First-principles data

In₂Te (No. 63) by GGA-PBEsol → calculated band gap Eg 0.00 eV
VTiZr₂S₈ (No. 164) by LDA → maximum spin magnetic moment on a single atom 1.019 μB
Zn₆Cr (No. 139), Li_Zn defect (site 1 of 2), sublattice concentration 1/24 by r²SCAN → unit cell dimension a 5.336 Å, cell length c 7.556 Å, average nearest-neighbor distance at the 10-coordinate dopant site 2.683 Å, volumetric strain based on volume per atom 0.619 %
GaSr₂SbP (No. 11), (100) slab, 20.9 Å thick layer by r2SCAN+SOC (remark: doubtful: it includes the strain energy of another functional's geometry) → surface energy 0.34 J/m^2
H₂CuSeO₅ (No. 2), neutral Fᵢ defect, 36-atom host supercell, chemical potentials taken from the elemental phases by SevenNet-0 (machine-learned potential) → E_f -0.58 eV
In2Ti2O7 (C2/m), (110) surface, 10.4 Å film by WC → calculated minimum direct band gap 2.893 eV
In₂ZnSe₄ (No. 111) by HSE → calculated band gap Eg 1.85 eV; vs experiment: In2ZnSe4 (defect chalcopyrite, I-4): band gap 1.82 eV (298 K)
VW₃S₄Se₄ (No. 8), neutral S_Se defect (site 4 of 4), 24-atom host supercell, chemical potentials taken from the elemental phases by rVV10 → E_f -0.63 eV